DFT results

PET-OMat-S (machine-learned potential) run on BaMg2AsBi (Cm), Cm order with 61% unlike pairs finished: E_form = -0.74 eV atom⁻¹
PBEsol+D3(BJ) run on ordered Ba1.5Sr0.5SnO3 (P-3m1) (remark: doubtful: it includes the strain energy of another functional's geometry) finished: E_form = -2.39 eV atom⁻¹
DFT-r2SCAN run on ScHOSe (P21/m) finished: E_form = -2.01 eV atom⁻¹
DFT-r2SCAN run on LaO2 (P42/mnm) (remark: doubtful: a missing or small moment may come from starting with too little spin, or none) finished: E_form = -2.74 eV atom⁻¹
DFT-r2SCAN run on ReMoPAs3 (Cm) finished: E_form = -0.18 eV atom⁻¹
DFT-r2SCAN run on Sr2AsF (R-3m) finished: E_form = -2.22 eV atom⁻¹
DFT-PBEsol run on CoPSe (P213) finished: E_form = -0.55 eV atom⁻¹
vdW-DF-cx run on TiVPtSe6 (Cm) (remark: doubtful: it includes the strain energy of another functional's geometry) finished: E_form = -0.70 eV atom⁻¹